Relaxed structures from a DFT study of Ti substituting for Co at the coincidence interface of B20 CoSi(001) with O-terminated α-quartz SiO2(0001)

They can include metastable forms and reference structures, such as a clean host or a free molecule. Learned potentials proposed many of the starting structures, and made any amorphous part.

A periodic cell (Co80O84Si116Ti), relaxed in r2SCAN with the first 53 atoms held:
281
Lattice="8.7644 0 0 -4.3822 17.5288 0 0.4487 0.4788 22.386" pbc="T T T"
Si 4.961 2.106 0.055
Si 5.24 7.024 0.192
Co 1.742 8.999 0.379
Si 0.798 11.449 0.407
Si 0.875 2.585 0.453
Si -3.545 15.672 0.505
Si 0.904 15.664 0.513
Co 1.72 0.313 0.612
Co 6.08 4.742 0.554
Co 1.71 4.808 0.555
Si 0.775 6.864 0.585
Co 6.117 9.206 0.722
Co 1.696 13.531 0.729
Co 6.09 0.322 0.773
Co -2.66 13.545 0.801
Si -0.496 4.602 1.247
Si 8.269 0.207 1.279
Si -0.508 8.976 1.32
Si 3.877 13.313 1.329
Si 3.868 0.141 1.441
Co 3.057 2.437 1.383
Si 3.843 4.599 1.356
Co -1.408 6.84 1.446
Co 3.075 6.915 1.446
Si 3.875 9.056 1.356
Co -1.292 11.284 1.366
Si -0.504 13.457 1.439
Co 7.423 2.461 1.516
Co 2.893 11.208 1.535
Co -1.381 15.606 1.588
Co 3.031 15.618 1.562
Si 5.923 9.866 20.24
Si 1.779 1.91 20.289
Si 1.935 6.838 20.293
Si 1.665 12.05 20.29
Si -2.712 14.77 20.303
Si 1.408 17.558 20.334
Si 5.902 5.007 20.362
O 5.599 11.293 20.96
O 2.257 5.487 21.055
O 2.32 0.68 21.152
O 5.605 1.396 21.216
O 0.958 2.953 21.24
O -2.026 13.551 21.185
O 5.63 6.295 21.336
O 5.339 15.816 21.296
O 1.158 16.252 21.252
O 1.503 8 21.426
O 6.083 8.739 21.401
O 1.635 10.843 21.438
O 1.351 13.187 21.415
O 6.093 3.86 21.544
Si -2.283 12.115 22.076
Si 6.032 3.791 2.648
Co 0.831 1.562 2.688
Co 5.189 1.589 2.737
Si 1.702 3.795 2.688
Co 0.836 5.941 2.711
Co 5.181 5.952 2.681
Si 1.687 8.196 2.693
Si 6.039 8.171 2.725
Co 0.758 10.283 2.694
Co 5.197 10.336 2.791
Si -2.736 12.51 2.776
Si 1.659 12.562 2.793
Co 0.803 14.723 2.842
Co 5.148 14.708 2.785
Si -2.729 16.941 2.789
Si 1.685 16.94 2.814
Si -1.329 5.949 3.523
Si 3.061 5.974 3.541
Si -1.353 10.348 3.542
Si 3.045 1.58 3.553
Si 7.436 1.589 3.573
Co -0.412 3.72 3.595
Co 3.93 3.713 3.597
Co -0.442 8.092 3.615
Co 3.937 8.115 3.632
Si 3.042 10.348 3.585
Si -1.357 14.726 3.643
Si 3.036 14.731 3.636
Co -0.46 12.473 3.671
Co 3.912 12.475 3.687
Co -0.455 16.872 3.696
Co 3.936 16.886 3.689
Co 6.13 4.628 4.846
Co 1.718 0.271 4.949
Si 5.261 2.406 4.941
Co 1.744 4.629 4.87
Si 0.874 6.769 4.938
Si 5.255 6.764 4.905
Co 1.734 9.014 4.891
Co 6.109 9.012 4.895
Co -2.67 13.4 4.946
Co 6.127 0.265 4.953
Si 0.854 2.39 4.955
Si 0.856 11.15 4.964
Si 5.242 11.161 4.99
Co 1.731 13.392 4.97
Si -3.552 15.554 5.018
Si 0.861 15.559 5.028
Si -0.499 4.587 5.727
Si 3.882 4.578 5.721
Si -0.521 8.959 5.746
Si 3.864 0.196 5.826
Co 2.998 2.417 5.794
Co 7.4 2.461 5.818
Co -1.372 6.803 5.769
Co 3.02 6.811 5.805
Si 3.873 8.957 5.769
Co -1.381 11.204 5.846
Si -0.518 13.35 5.804
Si 3.859 13.345 5.825
Co -1.412 15.615 5.85
Si 8.218 0.224 5.859
Co 2.971 11.207 5.852
Co 2.985 15.622 5.892
Co 5.235 5.894 7.043
Co 0.761 1.544 7.147
Co 5.22 1.542 7.06
Si 1.694 3.748 7.106
Co 0.828 5.875 7.081
Si 1.708 8.095 7.147
Si 6.079 8.14 7.088
Co 0.824 10.22 7.064
Co 5.172 10.268 7.108
Co 0.809 14.667 7.117
Si 6.101 3.78 7.177
Si -2.732 12.523 7.193
Co 5.128 14.705 7.164
Si -2.767 16.893 7.223
Si 1.645 12.463 7.346
Si 1.669 16.951 7.298
Si 3.153 1.519 7.928
Co 3.94 3.709 7.859
Si 3.073 5.885 7.935
Co -0.429 8.037 7.936
Si 3.007 10.259 7.925
Si -1.382 14.644 7.862
Si 2.923 14.629 7.943
Co -0.455 3.719 7.995
Si 7.403 5.911 7.951
Co 3.93 8.036 8.025
Si -1.232 10.398 8.023
Co 3.902 12.462 8.013
Co -0.536 12.557 8.032
Si 7.342 1.649 8.113
Co -0.456 16.785 8.098
Co 3.83 16.955 8.189
Co 1.785 0.31 9.219
Co 6.177 9.031 9.163
Si 5.384 6.75 9.25
Co -2.741 13.344 9.338
Si 1.182 2.423 9.366
Co 1.718 4.6 9.364
Si 0.89 6.774 9.422
Co 1.809 8.87 9.393
Co 0.699 11.055 9.449
Si 5.256 11.083 9.44
Co 1.611 15.838 9.427
Co 5.74 0.681 9.541
Co 6.111 3.331 9.572
Co 1.892 13.253 9.621
Si -2.718 15.65 9.738
Co 3.932 14.948 9.813
Si 4.143 4.523 9.858
Co -0.538 14.783 9.884
Co 3.439 2.287 9.961
Si -0.609 4.63 9.983
Si -0.468 9.073 9.959
Co 2.961 11.032 9.964
Co -1.313 6.914 10.093
Si 4.058 8.985 10.141
Co 3.134 6.589 10.172
Si -0.82 12.534 10.367
Si 3.202 17.143 10.378
Si -0.686 17.375 10.369
Si 4.076 12.872 10.581
Si 5.81 2.01 11.289
Si 1.665 14.646 11.294
Ti 6.181 5.093 11.372
Si 1.542 10.027 11.388
Si 1.995 5.159 11.481
O 4.063 8.066 11.606
O 3.949 17.582 11.783
O -1.176 12.142 11.941
O -1.018 17.087 11.991
O 4.352 2.251 12.103
O 7.111 6.715 12.083
O 0.188 14.841 12.064
O 4.318 12.733 12.211
O 0.133 9.909 12.275
O 0.755 5.646 12.4
O 6.836 1.998 12.596
O 2.696 4.213 12.594
O 2.599 14.71 12.643
O 2.527 9.836 12.711
Si -0.417 16.012 13.041
Si 8.039 1.013 13.065
Si -0.545 6.191 13.141
Si 3.518 8.62 13.061
Si -0.602 11.13 13.065
Si 3.791 3.258 13.238
Si 3.677 13.713 13.322
O 0.566 1.889 13.528
O 5.016 4.264 13.691
O 2.726 7.429 13.825
O 7.453 4.945 13.882
O -1.732 10.414 13.941
O 0.702 16.797 13.893
O 4.72 9.161 13.957
O 0.442 11.953 13.983
O 4.816 14.631 13.964
O -1.439 15.289 14.053
O 0.042 7.24 14.205
O 3.169 17.645 14.32
O 3.086 2.413 14.404
O 2.954 12.802 14.43
Si 1.553 2.03 14.821
Si 6.182 4.568 14.821
Si 1.521 7.153 14.882
Si 5.954 9.663 14.857
Si -2.653 14.653 14.907
Si 1.809 17.117 15.021
Si 1.594 12.246 15.078
O 1.566 0.593 15.518
O 1.766 5.697 15.528
O -2.355 13.161 15.476
O 6.55 8.358 15.602
O 6.459 3.24 15.665
O 1.068 3.18 15.848
O 5.79 5.82 15.766
O 1.994 10.871 15.812
O 2.133 15.762 15.831
O 5.631 0.751 16.005
O 1.481 8.277 16.008
O 5.474 10.718 15.975
O 1.048 13.347 16.132
O -2.986 15.568 16.182
Si 1.427 4.553 16.63
Si 6.056 7.195 16.61
Si 5.872 12.142 16.624
Si -3.011 17.079 16.727
Si 5.988 2.135 16.769
Si 1.55 9.673 16.779
Si 1.492 14.715 16.886
O 4.65 7.662 17.282
O 4.514 12.67 17.312
O 0.107 10.026 17.4
O 4.693 2.712 17.521
O 0.107 4.955 17.468
O 0.172 15.372 17.527
O 4.337 17.288 17.474
O 2.714 4.417 17.598
O 7.204 6.966 17.726
O -1.712 11.941 17.722
O -1.735 17.268 17.687
O 7.201 1.904 17.803
O 2.67 9.457 17.908
O 2.608 14.378 18.007
Si 3.821 8.459 18.429
Si 3.773 3.597 18.515
Si -0.545 5.981 18.537
Si -0.645 10.977 18.462
Si 3.769 13.393 18.547
Si -0.672 16.366 18.492
Si 8.157 0.829 18.559
O 0.69 1.561 19.133
O 0.333 17.446 19.14
O 4.807 9.468 19.196
O 0.454 11.875 19.24
O 4.744 4.641 19.317
O 0.64 6.784 19.277
O 4.898 14.204 19.341
O 3.196 7.385 19.439
O -1.412 10.014 19.505
O 3.048 12.283 19.5
O -1.485 15.413 19.5
O 3.024 2.653 19.553
O 7.308 5.167 19.601
O 2.896 17.6 19.687

A periodic cell (Co80O84Si116Ti), relaxed in r2SCAN with the first 53 atoms held:
281
Lattice="8.7644 0 0 -4.3822 17.5288 0 0.4487 0.4788 22.386" pbc="T T T"
Si 4.961 2.106 0.055
Si 5.24 7.024 0.192
Co 1.742 8.999 0.379
Si 0.798 11.449 0.407
Si 0.875 2.585 0.453
Si -3.545 15.672 0.505
Si 0.904 15.664 0.513
Co 1.72 0.313 0.612
Co 6.08 4.742 0.554
Co 1.71 4.808 0.555
Si 0.775 6.864 0.585
Co 6.117 9.206 0.722
Co 1.696 13.531 0.729
Co 6.09 0.322 0.773
Co -2.66 13.545 0.801
Si -0.496 4.602 1.247
Si 8.269 0.207 1.279
Si -0.508 8.976 1.32
Si 3.877 13.313 1.329
Si 3.868 0.141 1.441
Co 3.057 2.437 1.383
Si 3.843 4.599 1.356
Co -1.408 6.84 1.446
Co 3.075 6.915 1.446
Si 3.875 9.056 1.356
Co -1.292 11.284 1.366
Si -0.504 13.457 1.439
Co 7.423 2.461 1.516
Co 2.893 11.208 1.535
Co -1.381 15.606 1.588
Co 3.031 15.618 1.562
Si 5.923 9.866 20.24
Si 1.779 1.91 20.289
Si 1.935 6.838 20.293
Si 1.665 12.05 20.29
Si -2.712 14.77 20.303
Si 1.408 17.558 20.334
Si 5.902 5.007 20.362
O 5.599 11.293 20.96
O 2.257 5.487 21.055
O 2.32 0.68 21.152
O 5.605 1.396 21.216
O 0.958 2.953 21.24
O -2.026 13.551 21.185
O 5.63 6.295 21.336
O 5.339 15.816 21.296
O 1.158 16.252 21.252
O 1.503 8 21.426
O 6.083 8.739 21.401
O 1.635 10.843 21.438
O 1.351 13.187 21.415
O 6.093 3.86 21.544
Si -2.283 12.115 22.076
Si 6.032 3.79 2.648
Co 0.834 1.563 2.681
Co 5.188 1.587 2.731
Si 1.704 3.795 2.682
Co 0.835 5.942 2.704
Co 5.183 5.953 2.68
Si 1.688 8.201 2.689
Si 6.038 8.172 2.728
Co 0.753 10.284 2.698
Co 5.195 10.336 2.794
Si -2.737 12.509 2.78
Si 1.658 12.56 2.796
Co 0.803 14.719 2.842
Co 5.151 14.705 2.783
Si -2.725 16.938 2.78
Si 1.683 16.935 2.81
Si -1.335 5.947 3.52
Si 3.065 5.972 3.533
Si -1.359 10.352 3.546
Si 3.048 1.579 3.552
Si 7.438 1.58 3.562
Co -0.41 3.72 3.584
Co 3.932 3.707 3.594
Co -0.448 8.096 3.616
Co 3.939 8.117 3.633
Si 3.041 10.352 3.59
Si -1.354 14.724 3.646
Si 3.038 14.721 3.634
Co -0.462 12.474 3.676
Co 3.911 12.472 3.692
Co -0.452 16.865 3.697
Co 3.941 16.875 3.671
Co 6.122 4.621 4.847
Co 1.732 0.263 4.931
Co 6.127 0.254 4.94
Si 0.866 2.389 4.937
Si 5.251 2.391 4.931
Co 1.756 4.621 4.854
Si 0.88 6.773 4.905
Si 5.253 6.76 4.918
Co 1.725 9.031 4.885
Co 6.101 9.014 4.901
Si 0.853 11.16 4.979
Si 5.234 11.161 5.003
Co -2.662 13.399 4.954
Co 1.728 13.389 4.977
Si -3.541 15.547 5.014
Si 0.859 15.55 5.034
Si -0.514 4.58 5.705
Si 3.888 4.567 5.723
Si -0.534 8.978 5.739
Si 3.847 0.199 5.831
Si 8.239 0.193 5.814
Co 3.01 2.416 5.82
Co 7.387 2.441 5.787
Co -1.381 6.811 5.76
Co 3.017 6.812 5.771
Si 3.871 8.972 5.765
Co -1.393 11.207 5.848
Si -0.513 13.347 5.819
Si 3.861 13.338 5.835
Co 2.968 11.208 5.874
Co -1.396 15.618 5.868
Co 2.993 15.597 5.876
Co 0.847 5.872 7.009
Co 0.765 1.518 7.081
Co 5.191 1.506 7.052
Si 1.687 3.713 7.099
Co 5.202 5.882 7.052
Si 1.717 8.139 7.105
Si 6.051 8.103 7.126
Co 0.806 10.237 7.087
Co 5.177 10.264 7.133
Co 0.812 14.67 7.141
Si 6.085 3.713 7.173
Si -2.734 12.517 7.217
Co 5.149 14.693 7.159
Si -2.728 16.91 7.219
Si 1.663 16.942 7.271
Si 1.647 12.468 7.373
Co -0.438 3.711 7.896
Co 3.944 3.725 7.902
Si -1.277 5.948 7.913
Si 3.054 5.908 7.877
Co -0.444 8.039 7.911
Si -1.368 14.643 7.875
Si 7.381 1.517 7.961
Si 3.143 1.575 8.047
Co 3.899 8.064 7.985
Si 2.999 10.259 7.974
Si -1.281 10.38 8.02
Co -0.547 12.538 8.046
Co 3.9 12.462 8.036
Si 2.95 14.658 7.953
Co 3.878 16.895 8.086
Co -0.471 16.845 8.168
Co 1.669 0.364 9.225
Co 1.622 4.621 9.25
Co 6.207 4.76 9.213
Si 0.905 6.771 9.192
Co 6.083 8.99 9.243
Si 5.288 6.808 9.445
Co -2.729 13.349 9.359
Co 1.693 15.998 9.39
Si 0.76 2.42 9.522
Co 1.797 8.864 9.467
Co 0.658 11.083 9.513
Si 5.192 11.065 9.467
Co 5.415 0.86 9.553
Co 1.894 13.359 9.597
Si -2.65 15.689 9.724
Co 3.988 15.018 9.814
Co 7.18 2.603 9.862
Si 4.013 4.689 9.879
Si -0.493 9.047 9.879
Co -0.493 14.78 9.885
Co 2.926 11.06 10.002
Co 3.073 2.514 10.052
Co 2.991 6.695 10.054
Si -0.517 4.557 10.151
Si 3.154 17.576 10.173
Si 3.995 8.879 10.278
Si -0.797 12.581 10.415
Si -0.87 17.67 10.456
Si 4.053 12.928 10.555
Si 1.654 14.828 11.239
Si 5.612 2.142 11.35
Si 1.881 5.304 11.357
Si 1.331 9.991 11.381
O 3.758 17.71 11.722
O 0.093 5.292 11.793
Ti 6.755 8.836 11.827
O 4.206 2.836 11.948
O 4.544 8.753 11.974
O -1.158 12.229 12.043
O 0.172 14.983 12.028
O -1.077 17.242 12.058
O 4.251 12.795 12.205
O 7.026 7.145 12.371
O -0.124 9.851 12.388
O 2.629 14.885 12.563
O 2.376 4.55 12.727
O 2.283 9.844 12.742
O 6.37 1.828 12.786
Si -0.773 6.027 13.02
Si -0.564 16.052 13.025
Si 7.747 0.996 13.072
Si 3.467 8.867 13.223
Si -0.804 11.137 13.154
Si 3.509 3.517 13.258
Si 3.481 13.717 13.285
O 0.181 1.962 13.595
O -2.147 10.24 13.594
O 7.151 4.915 13.804
O 2.846 7.472 13.775
O -1.741 15.241 13.782
O 0.311 6.764 13.927
O 2.778 2.352 14.081
O 4.601 4.301 14.133
O 2.459 12.769 14.093
O 0.444 16.683 14.104
O 4.543 14.416 14.245
O 3.015 17.484 14.255
O 0.023 11.705 14.384
O 4.288 9.497 14.456
Si 1.32 2.111 14.745
Si 1.623 7.117 14.792
Si 6.007 4.537 14.893
Si 5.801 9.691 14.938
Si -2.774 14.662 14.878
Si 1.388 12.208 15.13
Si 1.69 17.045 15.064
O 6.45 8.302 15.451
O -2.281 13.254 15.529
O 1.398 0.743 15.568
O 6.458 3.205 15.669
O 1.044 3.37 15.721
O 1.985 5.855 15.71
O 1.254 8.406 15.687
O 5.825 5.777 15.914
O 2.032 10.932 15.866
O 2.105 15.713 15.87
O 5.61 0.716 16.049
O 5.847 10.776 16.085
O -2.956 15.679 16.092
O 0.971 13.337 16.194
Si 1.462 4.629 16.643
Si 6.076 7.205 16.615
Si 1.491 9.652 16.68
Si 5.992 12.258 16.704
Si -3.029 17.151 16.717
Si 5.989 2.111 16.778
Si 1.46 14.694 16.937
O 4.706 7.708 17.309
O 0.07 10.06 17.342
O 4.551 12.666 17.307
O 0.115 5.033 17.437
O 4.701 2.699 17.537
O 4.344 17.241 17.529
O 2.684 4.353 17.649
O 0.156 15.375 17.57
O -1.717 17.315 17.637
O 7.272 7.09 17.696
O 7.214 1.883 17.8
O 2.599 9.278 17.778
O -1.641 12.106 17.845
O 2.596 14.331 18.025
Si 3.812 8.451 18.437
Si 3.782 3.569 18.539
Si -0.543 6.04 18.518
Si -0.638 10.992 18.458
Si -0.693 16.405 18.488
Si 8.161 0.817 18.576
Si 3.778 13.367 18.555
O 0.697 1.57 19.124
O 0.328 17.465 19.143
O 4.739 9.51 19.225
O 0.484 11.838 19.238
O 4.74 4.631 19.327
O 0.645 6.813 19.277
O 4.9 14.187 19.345
O -1.442 10.003 19.448
O 3.213 7.372 19.452
O 3.059 12.251 19.499
O -1.525 15.457 19.484
O 3.053 2.626 19.587
O 7.28 5.221 19.553
O 2.9 17.598 19.705

A periodic cell (Co80O84Si116Ti), relaxed in r2SCAN with the first 53 atoms held:
281
Lattice="8.7644 0 0 -4.3822 17.5288 0 0.4487 0.4788 22.386" pbc="T T T"
Si 4.961 2.106 0.055
Si 5.24 7.024 0.192
Co 1.742 8.999 0.379
Si 0.798 11.449 0.407
Si 0.875 2.585 0.453
Si -3.545 15.672 0.505
Si 0.904 15.664 0.513
Co 1.72 0.313 0.612
Co 6.08 4.742 0.554
Co 1.71 4.808 0.555
Si 0.775 6.864 0.585
Co 6.117 9.206 0.722
Co 1.696 13.531 0.729
Co 6.09 0.322 0.773
Co -2.66 13.545 0.801
Si -0.496 4.602 1.247
Si 8.269 0.207 1.279
Si -0.508 8.976 1.32
Si 3.877 13.313 1.329
Si 3.868 0.141 1.441
Co 3.057 2.437 1.383
Si 3.843 4.599 1.356
Co -1.408 6.84 1.446
Co 3.075 6.915 1.446
Si 3.875 9.056 1.356
Co -1.292 11.284 1.366
Si -0.504 13.457 1.439
Co 7.423 2.461 1.516
Co 2.893 11.208 1.535
Co -1.381 15.606 1.588
Co 3.031 15.618 1.562
Si 5.923 9.866 20.24
Si 1.779 1.91 20.289
Si 1.935 6.838 20.293
Si 1.665 12.05 20.29
Si -2.712 14.77 20.303
Si 1.408 17.558 20.334
Si 5.902 5.007 20.362
O 5.599 11.293 20.96
O 2.257 5.487 21.055
O 2.32 0.68 21.152
O 5.605 1.396 21.216
O 0.958 2.953 21.24
O -2.026 13.551 21.185
O 5.63 6.295 21.336
O 5.339 15.816 21.296
O 1.158 16.252 21.252
O 1.503 8 21.426
O 6.083 8.739 21.401
O 1.635 10.843 21.438
O 1.351 13.187 21.415
O 6.093 3.86 21.544
Si -2.283 12.115 22.076
Co 0.835 1.566 2.695
Co 5.191 1.592 2.745
Si 1.703 3.795 2.702
Si 6.036 3.792 2.659
Co 0.836 5.936 2.715
Co 5.181 5.946 2.691
Si 1.686 8.195 2.69
Si 6.036 8.168 2.724
Co 0.757 10.283 2.688
Co 5.195 10.337 2.785
Si -2.738 12.511 2.771
Si 1.661 12.566 2.786
Co 0.808 14.729 2.837
Co 5.149 14.711 2.781
Si -2.723 16.947 2.789
Si 1.691 16.946 2.814
Si -1.332 5.944 3.528
Si 3.057 5.969 3.547
Si -1.357 10.347 3.533
Si 3.046 1.591 3.563
Si 7.445 1.591 3.576
Co -0.411 3.716 3.615
Co 3.929 3.719 3.612
Co -0.445 8.091 3.611
Co 3.937 8.114 3.632
Si 3.042 10.353 3.58
Si -1.353 14.727 3.631
Si 3.039 14.737 3.635
Co -0.462 12.474 3.654
Co 3.912 12.483 3.683
Co -0.45 16.88 3.69
Co 3.943 16.889 3.689
Si 5.268 2.416 4.939
Co 1.748 4.621 4.903
Co 6.138 4.625 4.879
Si 0.878 6.774 4.924
Si 5.254 6.761 4.915
Co 1.728 9.026 4.879
Co 6.101 9.015 4.889
Si 0.856 11.16 4.947
Co -2.672 13.408 4.935
Co 1.722 0.282 4.955
Co 6.153 0.269 4.952
Si 0.869 2.4 4.99
Si 5.239 11.167 4.976
Co 1.732 13.397 4.957
Si -3.55 15.56 5.017
Si 0.873 15.567 5.023
Si 3.882 4.587 5.747
Si -0.528 8.978 5.729
Si 3.865 0.204 5.803
Co 3.004 2.442 5.835
Co 7.414 2.477 5.845
Si -0.495 4.584 5.755
Co -1.375 6.816 5.771
Co 3.016 6.836 5.789
Si 3.865 8.98 5.755
Co -1.386 11.208 5.823
Co 2.969 11.225 5.836
Si -0.505 13.347 5.773
Si 3.853 13.364 5.822
Co -1.407 15.619 5.812
Si 8.261 0.223 5.856
Co 3 15.632 5.899
Co 5.201 1.531 7.041
Co 0.777 5.907 7.051
Co 5.224 5.909 7.06
Si 1.69 8.135 7.128
Si 6.061 8.15 7.087
Co 0.815 10.251 7.051
Co 5.16 10.282 7.096
Co 0.824 14.659 7.112
Co 0.794 1.502 7.21
Si 1.674 3.724 7.22
Si 6.109 3.742 7.236
Si -2.747 12.513 7.166
Co 5.132 14.709 7.167
Si 1.655 12.484 7.342
Si -2.712 16.893 7.263
Si 1.691 16.907 7.317
Si -1.401 14.617 7.767
Si 7.276 1.555 7.947
Co 3.943 3.773 7.917
Si 3.073 5.998 7.904
Si 7.452 6.014 7.929
Co -0.455 8.111 7.929
Si 2.998 10.299 7.918
Si 3.194 1.528 7.967
Co 3.914 8.091 8.023
Si -1.246 10.404 8.007
Co -0.538 12.545 7.987
Co 3.895 12.48 8.012
Si 2.936 14.653 7.986
Co -0.438 16.773 7.997
Co -0.415 3.625 8.249
Co 3.888 16.968 8.249
Co 1.678 4.906 9.207
Co 6.139 9.058 9.155
Co 1.974 0.249 9.336
Co 6.206 4.744 9.277
Si 5.309 6.825 9.331
Co -2.715 13.321 9.312
Co 1.796 8.945 9.374
Co 0.683 11.084 9.437
Si 5.247 11.096 9.413
Co 5.571 0.705 9.461
Si 0.831 6.948 9.485
Co 1.647 15.877 9.543
Si 0.262 1.709 9.602
Co 2.258 2.742 9.563
Co 1.866 13.294 9.637
Co -0.411 14.601 9.671
Si -2.661 15.581 9.691
Si 4.045 4.695 9.92
Co 3.967 14.955 9.863
Si -0.509 9.161 10.01
Co 2.937 11.075 9.977
Si -0.454 4.942 10.145
Si 4.033 9.035 10.143
Co -1.331 7.062 10.153
Co 3.026 6.701 10.262
Si -0.836 12.501 10.382
Si -0.523 16.772 10.384
Si 3.144 17.299 10.44
Si 3.906 1.774 10.527
Ti 6.675 2.528 10.502
Si 4.117 12.862 10.579
Si 1.95 5.006 11.381
Si 1.617 9.997 11.409
Si 1.638 14.634 11.388
O 4.061 8.068 11.574
O 0.22 4.945 11.855
O 4.295 2.382 12.03
O 7.165 6.831 12.021
O -1.209 12.106 11.952
O -0.94 16.791 12.01
O 3.783 17.448 11.955
O 0.132 9.903 12.178
O 4.441 12.679 12.192
O 7.121 2.276 12.281
O 0.443 14.67 12.522
O 2.88 14.736 12.469
O 2.569 4.304 12.71
O 2.484 9.686 12.781
Si -0.637 5.992 12.938
Si 8.006 1.141 13.039
Si -0.545 11.119 13.048
Si 3.636 8.595 13.076
Si -0.325 15.906 13.225
Si 3.739 3.308 13.252
Si 3.81 13.697 13.278
O 0.622 1.862 13.504
O 0.542 6.841 13.637
O 4.865 9.308 13.797
O 4.91 4.214 13.874
O 0.561 11.948 13.871
O 7.434 5.027 14.026
O 3.074 7.387 13.988
O 4.939 14.595 13.953
O 0.641 16.926 14.002
O -1.553 10.398 14.05
O -1.354 15.268 14.275
O 7.39 0.45 14.366
O 3.085 2.333 14.351
O 3.016 12.828 14.374
Si 1.567 1.996 14.816
Si 1.674 7.077 14.759
Si 6.046 9.63 14.837
Si 6.143 4.548 14.87
Si 1.648 12.279 15.018
Si -2.623 14.615 15.006
Si 1.77 17.245 15.096
O 1.532 0.565 15.535
O 6.551 8.247 15.509
O -2.346 13.111 15.537
O 1.835 5.748 15.643
O 6.51 3.212 15.693
O 1.266 8.349 15.666
O 1.122 3.187 15.824
O 1.985 10.916 15.808
O 2.181 15.85 15.813
O 5.744 5.743 15.89
O 5.536 10.632 15.997
O 1.085 13.42 16.021
O 5.576 0.76 16.184
O -3.062 15.525 16.253
Si 1.435 4.544 16.649
Si 6.083 7.151 16.612
Si 1.508 9.619 16.63
Si 5.891 12.065 16.657
Si 5.999 2.179 16.834
Si 1.536 14.758 16.83
Si -3.037 17.058 16.75
O 4.729 7.665 17.33
O 4.528 12.58 17.344
O 0.115 9.966 17.375
O 0.092 4.915 17.467
O 0.214 15.376 17.519
O 4.315 17.299 17.494
O 4.708 2.788 17.559
O 2.675 4.413 17.67
O 7.268 6.987 17.702
O 2.655 9.28 17.703
O -1.688 11.892 17.747
O -1.738 17.238 17.683
O 7.203 1.95 17.882
O 2.651 14.36 17.934
Si 3.831 8.45 18.415
Si -0.533 5.966 18.524
Si -0.62 10.912 18.454
Si 3.784 13.377 18.531
Si -0.659 16.351 18.482
Si 8.153 0.842 18.583
Si 3.762 3.62 18.557
O 0.707 1.558 19.132
O 0.33 17.44 19.146
O 4.749 9.514 19.216
O 0.471 11.818 19.236
O 0.652 6.762 19.272
O 4.904 14.2 19.332
O 4.711 4.677 19.357
O 3.198 7.408 19.456
O -1.412 9.964 19.497
O 3.043 12.298 19.504
O -1.475 15.397 19.495
O 3.046 2.644 19.59
O 7.297 5.172 19.587
O 2.904 17.598 19.711
